First-principles data

- LaMg4Ru (Pmma): r²SCAN permittivity at 633 nm (ε1) -4.4, permittivity at 633 nm (ε2) 16
- SnMgCa3 (Cmcm, no. 63): r²SCAN interband ε2 (3 eV) 7.4, interband ε2 (5 eV) 4.6
- IrAcF7 (P21, no. 4): r²SCAN other spins edge below the valence band top 0.26 eV, other spins edge above the conduction band bottom 2.52 eV
- C10H11NO4 (P-1, no. 2): r2SCAN+rVV10 bulk modulus 16 GPa
- HfS2I2 (C2/m, no. 12): r2SCAN+rVV10 hole mass (at 9° from a) 1.7 m_e, hole mass (at 9° from the normal to the ab plane) 3.0 m_e, hole mass (along b) 6.7 m_e
- PoCl6F2 (P-1, no. 2): r2SCAN+rVV10 electron mass (at 13° from a) 0.51 m_e, electron mass (at 17° from the normal to the ab plane) 0.67 m_e, electron mass (normal to the ac plane) 7.3 m_e
- BiCa4PO (I4mm, no. 107): r2SCAN shifted to the HSE06 gap + SOC refractive index at 589 nm (across c) 3.21, refractive index at 589 nm (along c) 3.07
- SnPdF6 (P-31c, no. 163): r²SCAN elastic constant (C11) 58.0 GPa, elastic constant (C12) 23.7 GPa, elastic constant (C13) 35.6 GPa, elastic constant (C33) 79.4 GPa, elastic constant (C44) 40.4 GPa, elastic constant (C15) -7.8 GPa
- PtIr2V (P4/mmm, no. 123): r²SCAN permittivity at 633 nm (ε1) 8.3, permittivity at 633 nm (ε2) 53
- Sn3Ag5Ca4 (Cm, no. 8): r²SCAN resistivity times mean free path along worst axis 97.9 ×10⁻¹⁶ Ω m²
- C22H18Cr2HgO10 (P-1, no. 2): HSE06 calculated band gap 3.4 eV
- Mn2AgRb3Cl9 (P-3m1, no. 164): HSE06 calculated band gap 0.0 eV
- Cu3Gd2CsS5 (Cmcm, no. 63): r²SCAN formation energy -1.4 eV/atom
- HfLiKCl6 (P-31c, no. 163): r2SCAN+rVV10 shifted to the HSE06 gap refractive index at long wavelengths 1.71, electronic permittivity 2.93, refractive index at 589 nm 1.74, birefringence at long wavelengths 0.004, birefringence at 589 nm 0.005, Abbe number 35
- GaIn2Mg3 (Cmmm, no. 65): r²SCAN colour CIELAB (L*) 92, colour CIELAB (a*) -3, colour CIELAB (b*) -1, colour CIELAB (C*) 4
- YPmLi2S4 (P2/m, no. 10): r²SCAN mean electron effective mass 0.52 m_e